Calculated properties

Si-site C at the coincidence heterointerface of NiSi₂(111) (Si termination) with TaN(0001) (WC prototype, Ta termination), 0.88 nm² of interface per solute atom, surface cell ratio 7:12, relative rotation 10.9°, residual TaN strain -1% / -1%
functional: r2SCAN meta-GGA
remark: not checked against measurements; an idealized interface, with no sites tried inside the TaN; the host has moments that may be an artifact; the conductor would break within itself first
free-surface segregation energy from its most stable form, off the lattice sites beside an empty Si site, in bulk NiSi2 (negative if bound) (solute on the TaN fracture surface): -3.20 eV

C substituting for Si at the Σ5 (310)[001] symmetric tilt grain boundary in fluorite NiSi2, one solute atom per 0.92 nm²
functional: r2SCAN meta-GGA
remark: not checked against measurements; the fracture surfaces are metastable; a lower, rearranged form isn't counted; the cut leaves faces that lie above the crystal's plain ones
free-surface segregation energy from its most stable form, off the lattice sites beside an empty Si site, in bulk NiSi2 (negative if bound) (solute at its most stable site on either fracture surface): -2.31 eV